Simulation summary

r2SCAN run on Ti5S8 (space group C2/m) finished: one-dimensional rms displacement of Ti atoms at 298 K = 0.085 Å, one-dimensional rms displacement of S atoms at 298 K = 0.079 Å
r2SCAN run on α-RbN3 (space group I4/mcm) finished: one-dimensional rms displacement of Rb atoms at 298 K = 0.154 Å, one-dimensional rms displacement of N atoms at 298 K = 0.168 Å
r2SCAN run on defect wurtzite C2HN3 finished: one-dimensional rms displacement of C atoms at 298 K = 0.047 Å, one-dimensional rms displacement of H atoms at 298 K = 0.127 Å, one-dimensional rms displacement of N atoms at 298 K = 0.050 Å
r2SCAN run on Tb-Al compound TbAl (space group Pbcm, orthorhombic) finished: one-dimensional rms displacement of Tb atoms at 298 K = 0.088 Å, one-dimensional rms displacement of Al atoms at 298 K = 0.088 Å
r2SCAN run on SnF4 (space group I41/a) finished: one-dimensional rms displacement of Sn atoms at 298 K = 0.081 Å, one-dimensional rms displacement of F atoms at 298 K = 0.100 Å
r2SCAN run on hcp Ti finished: one-dimensional rms displacement of Ti atoms at 298 K = 0.082 Å
r2SCAN+U run on Ni2FeSbO6 (space group R3, rhombohedral) finished: one-dimensional rms displacement of Ni atoms at 298 K = 0.063 Å, one-dimensional rms displacement of Fe atoms at 298 K = 0.062 Å, one-dimensional rms displacement of Sb atoms at 298 K = 0.051 Å, one-dimensional rms displacement of O atoms at 298 K = 0.069 Å
r2SCAN run on manganese gallium aluminum sulfide (MnGa2AlS6) (space group C2/c, monoclinic) finished: one-dimensional rms displacement of Mn atoms at 298 K = 0.091 Å, one-dimensional rms displacement of Ga atoms at 298 K = 0.088 Å, one-dimensional rms displacement of Al atoms at 298 K = 0.091 Å, one-dimensional rms displacement of S atoms at 298 K = 0.096 Å
r2SCAN run on potarite (PdHg) (space group P4/mmm) finished: one-dimensional rms displacement of Pd atoms at 298 K = 0.101 Å, one-dimensional rms displacement of Hg atoms at 298 K = 0.092 Å
r2SCAN run on LaGaOS2 (space group Pca21, orthorhombic) finished: one-dimensional rms displacement of La atoms at 298 K = 0.077 Å, one-dimensional rms displacement of Ga atoms at 298 K = 0.093 Å, one-dimensional rms displacement of O atoms at 298 K = 0.085 Å, one-dimensional rms displacement of S atoms at 298 K = 0.096 Å
r2SCAN+rVV10 run on Sr2OI2 (space group Ibam, orthorhombic) finished: one-dimensional rms displacement of Sr atoms at 298 K = 0.132 Å, one-dimensional rms displacement of O atoms at 298 K = 0.124 Å, one-dimensional rms displacement of I atoms at 298 K = 0.147 Å
r2SCAN run on Nb14S5 (space group Pnma) finished: one-dimensional rms displacement of Nb atoms at 298 K = 0.061 Å, one-dimensional rms displacement of S atoms at 298 K = 0.065 Å
r2SCAN run on barium calcium silver phosphide (BaCaAg2P2) (space group P-3m1, trigonal) finished: one-dimensional rms displacement of Ba atoms at 298 K = 0.098 Å, one-dimensional rms displacement of Ca atoms at 298 K = 0.106 Å, one-dimensional rms displacement of Ag atoms at 298 K = 0.109 Å, one-dimensional rms displacement of P atoms at 298 K = 0.102 Å
r2SCAN+rVV10 run on rubidium iron selenide (RbFe2Se3) (space group Cmcm, orthorhombic) finished: one-dimensional rms displacement of Rb atoms at 298 K = 0.166 Å, one-dimensional rms displacement of Fe atoms at 298 K = 0.117 Å, one-dimensional rms displacement of Se atoms at 298 K = 0.134 Å
r2SCAN run on calcium magnesium chromium nitride (CaMg2CrN4) (space group Pmn21, orthorhombic) finished: one-dimensional rms displacement of Ca atoms at 298 K = 0.092 Å, one-dimensional rms displacement of Mg atoms at 298 K = 0.084 Å, one-dimensional rms displacement of Cr atoms at 298 K = 0.063 Å, one-dimensional rms displacement of N atoms at 298 K = 0.086 Å
r2SCAN+rVV10 run on Na3Bi (space group Fm-3m) finished: one-dimensional rms displacement of Na atoms at 298 K = 0.215 Å, one-dimensional rms displacement of Bi atoms at 298 K = 0.146 Å
r2SCAN run on PKU-5 (Al4B6O15) finished: one-dimensional rms displacement of Al atoms at 298 K = 0.060 Å, one-dimensional rms displacement of B atoms at 298 K = 0.068 Å, one-dimensional rms displacement of O atoms at 298 K = 0.072 Å
r2SCAN run on calcium chromium selenide (CaCr2Se4) (space group P2/m, monoclinic) finished: one-dimensional rms displacement of Ca atoms at 298 K = 0.102 Å, one-dimensional rms displacement of Cr atoms at 298 K = 0.081 Å, one-dimensional rms displacement of Se atoms at 298 K = 0.087 Å
r2SCAN+U run on strontium lanthanum cobalt oxide (SrLaCoO4) (space group Cmcm, orthorhombic) finished: one-dimensional rms displacement of Sr atoms at 298 K = 0.068 Å, one-dimensional rms displacement of La atoms at 298 K = 0.064 Å, one-dimensional rms displacement of Co atoms at 298 K = 0.052 Å, one-dimensional rms displacement of O atoms at 298 K = 0.085 Å
r2SCAN run on NiSiTe (space group Pca21, orthorhombic) finished: one-dimensional rms displacement of Ni atoms at 298 K = 0.068 Å, one-dimensional rms displacement of Si atoms at 298 K = 0.080 Å, one-dimensional rms displacement of Te atoms at 298 K = 0.070 Å
r2SCAN run on lanthanum thorium sulfide (La2ThS5) (space group Pnma, orthorhombic) finished: one-dimensional rms displacement of La atoms at 298 K = 0.086 Å, one-dimensional rms displacement of Th atoms at 298 K = 0.076 Å, one-dimensional rms displacement of S atoms at 298 K = 0.091 Å
r2SCAN+rVV10 run on platinum chromium selenide (Pt2CrSe6) (space group C2/m, monoclinic) finished: one-dimensional rms displacement of Pt atoms at 298 K = 0.085 Å, one-dimensional rms displacement of Cr atoms at 298 K = 0.104 Å, one-dimensional rms displacement of Se atoms at 298 K = 0.097 Å
r2SCAN+rVV10 run on CsAgTeS3 (space group P21/c, monoclinic) finished: one-dimensional rms displacement of Cs atoms at 298 K = 0.163 Å, one-dimensional rms displacement of Ag atoms at 298 K = 0.165 Å, one-dimensional rms displacement of Te atoms at 298 K = 0.125 Å, one-dimensional rms displacement of S atoms at 298 K = 0.140 Å
r2SCAN+rVV10 run on AgIn3Sb2Te2 (space group P-4m2, tetragonal) finished: one-dimensional rms displacement of Ag atoms at 298 K = 0.187 Å, one-dimensional rms displacement of In atoms at 298 K = 0.131 Å, one-dimensional rms displacement of Sb atoms at 298 K = 0.120 Å, one-dimensional rms displacement of Te atoms at 298 K = 0.134 Å